Calculated properties

With r2SCAN+rVV10, we obtain for a ferroelectric Pca2_1 Hf<sub>0.5</sub>Zr<sub>0.5</sub>O<sub>2</sub>(001) film sandwiched between Ti-terminated TiN(111) electrodes under short-circuit conditions (8 cation planes thick, ordered alloy, rock-salt TiN strained to fit the film, abrupt single-domain model, polarization counted from cubic fluorite, with 1/6 O removed for each outermost cation at its top interface, polarized toward the top interface, at the interface that the polarization points away from) (remark: not checked against measurements) an interface distance d from the film's terminal cations to the electrode's first atomic layer of 2.77 Å, a rumpling of the electrode's first atomic plane of 0.17 Å, a σ<sub>Bader</sub> (electrode half next to the interface) of 6.06 e/nm², an average net charge on the film's outermost oxygen atoms from Bader analysis of -1.40 e and a signed distance from the film's outermost cation plane to its outermost oxygen atom (outward positive) of 1.66 Å.
With r2SCAN+rVV10, we obtain for a ferroelectric Pca2_1 Hf<sub>0.5</sub>Zr<sub>0.5</sub>O<sub>2</sub>(001) film sandwiched between W(110) electrodes under short-circuit conditions (8 cation planes thick, ordered alloy, bcc W strained to fit the film, abrupt single-domain model, polarization counted from cubic fluorite, with 1 O removed for each outermost cation at its top interface, polarized away from the top interface, at the interface that the polarization points away from) (remark: not checked against measurements) an interface distance d from the film's terminal cations to the electrode's first atomic layer of 2.60 Å, a rumpling of the electrode's first atomic plane of 0.15 Å and a σ<sub>Bader</sub> (electrode half next to the interface) of -3.76 e/nm².
Calculations on a (001)-oriented SrRuO<sub>3</sub>/P4mm-PbTiO<sub>3</sub>/SrRuO<sub>3</sub> heterostructure with SrO-terminated electrodes under short-circuit boundary conditions (17 cation planes thick, ending in TiO2, cubic perovskite SrRuO3 strained to fit the film, abrupt single-domain model, with Hf in place of all the outermost cations at its top interface, polarized away from the top interface, at the interface that the polarization points toward) with r2SCAN+rVV10 (remark: not checked against measurements) yield an interface distance d from the film's terminal cations to the electrode's first atomic layer of 1.94 Å, a rumpling of the electrode's first atomic plane of 0.26 Å, a σ<sub>Bader</sub> (electrode half next to the interface) of 0.03 e/nm², an average net charge on the film's outermost oxygen atoms from Bader analysis of -1.29 e and a signed distance from the film's outermost cation plane to its outermost oxygen atom (outward positive) of -0.18 Å.
Calculations on a shorted capacitor of polar (Pca21) HfO2 (001) between V(110) electrodes (8 cation planes thick, bcc V strained to fit the film, abrupt single-domain model, polarization counted from cubic fluorite, at the interface that the polarization points away from) with r2SCAN+rVV10 (remark: not checked against measurements) yield an interface distance d from the film's terminal cations to the electrode's first atomic layer of 2.70 Å, a rumpling of the electrode's first atomic plane of 0.32 Å, a σ<sub>Bader</sub> (electrode half next to the interface) of 4.70 e/nm², an average net charge on the film's outermost oxygen atoms from Bader analysis of -1.36 e and a signed distance from the film's outermost cation plane to its outermost oxygen atom (outward positive) of 1.43 Å.
Calculations on a wurtzite ZnO(0001) film sandwiched between two Au(111) electrodes under short-circuit boundary conditions (8 cation planes thick, fcc Au strained to fit the film, abrupt single-domain model, at the interface that the polarization points away from) with r2SCAN+rVV10 (remark: not checked against measurements; an electrode reconstructed) yield an interface distance d from the film's terminal cations to the electrode's first atomic layer of 2.85 Å, a rumpling of the electrode's first atomic plane of 0.24 Å, a σ<sub>Bader</sub> (electrode half next to the interface) of 2.25 e/nm², an average net charge on the film's outermost oxygen atoms from Bader analysis of -1.17 e and a signed distance from the film's outermost cation plane to its outermost oxygen atom (outward positive) of 0.60 Å.
Calculations on a ferroelectric Pca2_1 HfO<sub>2</sub>(001) film sandwiched between W(110) electrodes under short-circuit conditions (4 cation planes thick, bcc W strained to fit the film, abrupt single-domain model, polarization counted from cubic fluorite, at the interface that the polarization points toward) with r2SCAN+rVV10 (remark: not checked against measurements) yield an interface distance d from the film's terminal cations to the electrode's first atomic layer of 2.54 Å, a rumpling of the electrode's first atomic plane of 0.37 Å, a σ<sub>Bader</sub> (electrode half next to the interface) of -0.20 e/nm², an average net charge on the film's outermost oxygen atoms from Bader analysis of -1.26 e and a signed distance from the film's outermost cation plane to its outermost oxygen atom (outward positive) of 0.84 Å.
Calculations on a ferroelectric Pca2_1 ZrO<sub>2</sub>(001) film sandwiched between Mo(110) electrodes under short-circuit conditions (4 cation planes thick, bcc Mo strained to fit the film, abrupt single-domain model, polarization counted from cubic fluorite, polarity named as it started, at the interface that the polarization points away from) with r2SCAN+rVV10 (remark: not checked against measurements; the film didn't stay uniform, so its phase and any polarization are only the starting ones; the film reconstructed here) yield an interface distance d from the film's terminal cations to the electrode's first atomic layer of 2.77 Å, a rumpling of the electrode's first atomic plane of 0.30 Å, a σ<sub>Bader</sub> (electrode half next to the interface) of 2.98 e/nm², an average net charge on the film's outermost oxygen atoms from Bader analysis of -1.25 e and a signed distance from the film's outermost cation plane to its outermost oxygen atom (outward positive) of 1.54 Å.
With r2SCAN+rVV10, we obtain for a (001)-oriented SrMoO<sub>3</sub>/P4mm-KNbO<sub>3</sub>/SrMoO<sub>3</sub> heterostructure with SrO-terminated electrodes under short-circuit boundary conditions (17 cation planes thick, ending in NbO2, cubic perovskite SrMoO3 strained to fit the film, abrupt single-domain model, at the interface that the polarization points toward) (remark: not checked against measurements) an interface distance d from the film's terminal cations to the electrode's first atomic layer of 2.06 Å, a rumpling of the electrode's first atomic plane of 0.03 Å, a σ<sub>Bader</sub> (electrode half next to the interface) of 1.28 e/nm², an average net charge on the film's outermost oxygen atoms from Bader analysis of -1.30 e and a signed distance from the film's outermost cation plane to its outermost oxygen atom (outward positive) of 0.19 Å.
Calculations on a shorted capacitor of tetragonal (P4mm) BaTiO3 (001) between Ni-ended NiAl(001) electrodes (16 cation planes thick, ending in TiO2 below and BaO above, CsCl-type NiAl strained to fit the film, abrupt single-domain model, polarized toward the top interface, reached by spontaneous reversal from the opposite polarity, at the interface that the polarization points toward) with r2SCAN+rVV10 (remark: not checked against measurements) yield an interface distance d from the film's terminal cations to the electrode's first atomic layer of 2.77 Å, a rumpling of the electrode's first atomic plane of 0.15 Å, a σ<sub>Bader</sub> (electrode half next to the interface) of -1.40 e/nm², an average net charge on the film's outermost oxygen atoms from Bader analysis of -1.24 e and a signed distance from the film's outermost cation plane to its outermost oxygen atom (outward positive) of -0.11 Å.
Calculations on a shorted capacitor of wurtzite GaN (0001) between WSi2(110) electrodes (8 cation planes thick, tetragonal WSi2 strained to fit the film, abrupt single-domain model, at the interface that the polarization points away from) with r2SCAN+rVV10 (remark: not checked against measurements; the electrode is strained by up to 6.1%; an electrode reconstructed) yield an interface distance d from the film's terminal cations to the electrode's first atomic layer of 2.76 Å, a rumpling of the electrode's first atomic plane of 1.36 Å, a σ<sub>Bader</sub> (electrode half next to the interface) of 5.40 e/nm², an average net charge on the film's outermost nitrogen atoms from Bader analysis of -1.69 e and a signed distance from the film's outermost cation plane to its outermost nitrogen atom (outward positive) of 0.85 Å.
With r2SCAN+rVV10, we obtain for a short-circuited Re(0001)/wurtzite GaN(0001)/Re(0001) capacitor (8 cation planes thick, hcp Re strained to fit the film, abrupt single-domain model, at the interface that the polarization points toward) (remark: not checked against measurements; the film reconstructed here) an interface distance d from the film's terminal cations to the electrode's first atomic layer of 2.45 Å, a rumpling of the electrode's first atomic plane of 0.07 Å, a σ<sub>Bader</sub> (electrode half next to the interface) of -1.16 e/nm², an average net charge on the film's outermost nitrogen atoms from Bader analysis of -1.56 e and a signed distance from the film's outermost cation plane to its outermost nitrogen atom (outward positive) of -0.70 Å.
With r2SCAN+rVV10, we obtain for (0001)-oriented WZ AlN between two shorted SrMoO<sub>3</sub>(001) electrodes terminated by MoO<sub>2</sub> planes (8 cation planes thick, cubic perovskite SrMoO3 strained to fit the film, single domain, at the interface that the polarization points away from) (remark: not checked against measurements; an electrode reconstructed; an interface reacted) an interface distance d from the film's terminal cations to the electrode's first atomic layer of 2.65 Å, a rumpling of the electrode's first atomic plane of 2.79 Å, a σ<sub>Bader</sub> (electrode half next to the interface) of 1.36 e/nm², an average net charge on the film's outermost nitrogen atoms from Bader analysis of -1.99 e and a signed distance from the film's outermost cation plane to its outermost nitrogen atom (outward positive) of 2.62 Å.
Calculations on a shorted capacitor of wurtzite Al0.67Sc0.33N (0001) between Cu(111) electrodes (8 cation planes thick, ordered alloy with zigzag chains of the rarer cation, fcc Cu strained to fit the film, abrupt single-domain model, at the interface that the polarization points away from) with r2SCAN+rVV10 (remark: not checked against measurements) yield an interface distance d from the film's terminal cations to the electrode's first atomic layer of 2.51 Å, a rumpling of the electrode's first atomic plane of 0.50 Å, a σ<sub>Bader</sub> (electrode half next to the interface) of 2.34 e/nm², an average net charge on the film's outermost nitrogen atoms from Bader analysis of -1.98 e and a signed distance from the film's outermost cation plane to its outermost nitrogen atom (outward positive) of 0.72 Å.
Calculations on a shorted capacitor of tetragonal (P4mm) PbTiO3 (001) between Al(001) electrodes (17 cation planes thick, ending in TiO2, fcc Al strained to fit the film, abrupt single-domain model, at the interface that the polarization points away from) with r2SCAN+rVV10 (remark: not checked against measurements) yield an interface distance d from the film's terminal cations to the electrode's first atomic layer of 2.28 Å, a rumpling of the electrode's first atomic plane of 0.00 Å, a σ<sub>Bader</sub> (electrode half next to the interface) of 6.87 e/nm², an average net charge on the film's outermost oxygen atoms from Bader analysis of -1.43 e and a signed distance from the film's outermost cation plane to its outermost oxygen atom (outward positive) of 0.43 Å.
With r2SCAN+rVV10, we obtain for a shorted capacitor of polar (Pca21) Hf0.5Zr0.5O2 (001) between Mo(110) electrodes (6 cation planes thick, ordered alloy, bcc Mo strained to fit the film, abrupt single-domain model, polarization counted from cubic fluorite, at the interface that the polarization points toward) (remark: not checked against measurements; the film reconstructed here) an interface distance d from the film's terminal cations to the electrode's first atomic layer of 2.57 Å, a rumpling of the electrode's first atomic plane of 0.30 Å, a σ<sub>Bader</sub> (electrode half next to the interface) of 0.38 e/nm², an average net charge on the film's outermost oxygen atoms from Bader analysis of -1.26 e and a signed distance from the film's outermost cation plane to its outermost oxygen atom (outward positive) of 1.09 Å.
Calculations on a shorted capacitor of polar (Pca21) HfO2 (001) between Si-ended CoSi2(001) electrodes (8 cation planes thick, fluorite-type CoSi2 strained to fit the film, abrupt single-domain model, polarization counted from cubic fluorite, at the interface that the polarization points away from) with r2SCAN+rVV10 (remark: not checked against measurements; the electrode is strained by up to 5.6%) yield an interface distance d from the film's terminal cations to the electrode's first atomic layer of 2.84 Å, a rumpling of the electrode's first atomic plane of 0.10 Å, a σ<sub>Bader</sub> (electrode half next to the interface) of 4.16 e/nm², an average net charge on the film's outermost oxygen atoms from Bader analysis of -1.49 e and a signed distance from the film's outermost cation plane to its outermost oxygen atom (outward positive) of 1.21 Å.